DFT results

We ran GGA-PBEsol on NiAs-type MgTe and found that its bulk elastic modulus is 50 GPa.
When O2PbSeZr (space group P4/mmm, #123) is calculated with LDA, the bulk elastic modulus is 120 GPa.
When Sn (space group Fm-3m, #225) is calculated with MACE-MPA-0 (machine-learned potential), the bulk elastic modulus is 51 GPa. In experiments on Sn (I41/amd), the bulk modulus is 58.2 GPa (cast).
When PdSe (space group P4_2/m, #84) is calculated with MACE-MPA-0 (machine-learned potential), the bulk elastic modulus is 87 GPa.
We ran MACE-MPA-0 (machine-learned potential) on CoNiOsSi6 (space group P3m1, #156) and found that its bulk elastic modulus is 171 GPa.
When W2MoN3 (space group P-6m2) is calculated with GGA-PBE, the bulk elastic modulus is 351 GPa.
When hexagonal BiK3 (space group P6_3/mmc, #194) is calculated with PET-OMAD-S+D3(BJ) (machine-learned potential), the bulk elastic modulus is 13 GPa.
We ran MACE-MPA-0 (machine-learned potential) on CuGa2N4Si (space group P-6m2, #187) and found that its bulk elastic modulus is 169 GPa.
We ran GGA-PBEsol on CoAgAl (space group I4mm) and found that its bulk elastic modulus is 148 GPa.
We ran Stillinger-Weber (force field) on ordered Cd0.5Hg0.5S (space group P3m1, #156) and found that its bulk elastic modulus is 65 GPa.
When BaYAs (space group I4/mmm) is calculated with SevenNet-l3i5 (machine-learned potential), the bulk elastic modulus is 50 GPa.
We ran SevenNet-l3i5 (machine-learned potential) on InN (space group P6_3/mmc, #194) and found that its bulk elastic modulus is 175 GPa. In experiments on InN (wurtzite, P63mc), the bulk modulus is 144 GPa (X-ray diffraction).